Simulation summary

LAK on r2SCAN geometries gives a Ga atom (bonded to 4 O at 1.83 to 1.91 Å) in amorphous In-Ga oxide (In:Ga = 1:5) (defect-free, quenched sample 4) (remark: such values missed their lab check; a learned potential made the glass) a C_Q(⁷¹Ga) of -18.3 MHz. DFT-r2SCAN gives a Ga atom (with a share of the trapped electrons; neighbours O at 1.83, 1.86 and 1.91 Å; nearest metal Zn at 2.49 Å; 1.57 Å from the defect) at an O vacancy (charge 0; the missing O was bonded to 2 Ga and 1 Zn; nearest metals Ga at 1.5 Å, Ga at 1.6 Å, Zn at 1.6 Å, Zn at 3.7 Å and Ga at 3.8 Å) in Ga-Zn-O in the amorphous phase (Ga:Zn at. ratio 2:1) (remark: such values missed their lab check; a learned potential made the glass; the sign means little, as η is near 1) a C_Q(⁷¹Ga) of 13.0 MHz and an asymmetry parameter η of the electric field gradient tensor of 0.88. LAK on r2SCAN geometries predicts that a Ga atom (bonded to 4 O; 3.84 Å from the defect) at an O vacancy with one H 2.4 Å away (charge -1; as H on metal; the missing O was bonded to 2 Ga and 1 Zn; the metals nearest to the vacant site are Ga at 1.5 Å, Zn at 1.7 Å, Ga at 2.1 Å, Ga at 2.6 Å and Ga at 2.9 Å) in Ga-Zn-O in the amorphous phase (Ga:Zn at. ratio 5:1) (remark: such values missed their lab check; a learned potential made the glass; metals trap two of the electrons) has a C_Q(⁷¹Ga) of -11.9 MHz.